First-principles data

Cu3NiS4 in I-42m by r2SCAN → copper 3d density of states at the Fermi energy per eV per copper atom 0.54, nickel 3d density of states at the Fermi energy per eV per nickel atom 0.94, sulfur 3p density of states at the Fermi energy per eV per sulfur atom 0.75
BaTeSe in Imm2 by r²SCAN+rVV10 → wavelength of the dip in reflectivity 480 nm, R_min at the reflectivity dip 26 %
La2NiPdGe4 in Amm2 by r2SCAN → stiffness coefficient c11 151 GPa, stiffness coefficient c12 62.9 GPa, stiffness coefficient c13 84.9 GPa, stiffness coefficient c22 141 GPa, stiffness coefficient c23 70.6 GPa, stiffness coefficient c33 163 GPa
V2RuPt in C2/m by r2SCAN → atomic volume 13.7 Å³ per atom
Ag2BiCuF8 in P-1 by r²SCAN+U → ΔEf -1.83 eV/atom
CsRb3Zn2Pb2 in Pm by r2SCAN → avg. Bader charge (Cs) 0.65 e, avg. Bader charge (Rb) 0.70 e, avg. Bader charge (Zn) -0.23 e, avg. Bader charge (Pb) -1.15 e
SrRhAsF in P4/nmm by r2SCAN → reflectance at a wavelength of 450 nm 30 %, reflectance at a wavelength of 550 nm 38 %, reflectance at a wavelength of 633 nm 28 %, reflectance at a wavelength of 650 nm 26 %
ScNi6Ge6 in Immm by r2SCAN → ρλ along the worst axis 33.5 ×10⁻¹⁶ Ω m²
Nb5Mo4Al in P4/mmm by r2SCAN → ρλ along the worst axis 22.1 ×10⁻¹⁶ Ω m²
Zr4BiSbP2 in P-6m2 by r2SCAN → avg. Bader vol. (Zr) 14.9 Å3, avg. Bader vol. (Bi) 33.2 Å3, avg. Bader vol. (Sb) 31.8 Å3, avg. Bader vol. (P) 24.3 Å3
K2AgAlAs2 in Ibam by r²SCAN+rVV10 → avg. Bader charge (K) 0.74 e, avg. Bader charge (Ag) 0.02 e, avg. Bader charge (Al) 1.99 e, avg. Bader charge (As) -1.75 e
Y6Ni2Te in Immm by r2SCAN → avg. Bader vol. (Y) 22.6 Å3, avg. Bader vol. (Ni) 28.4 Å3, avg. Bader vol. (Te) 43.3 Å3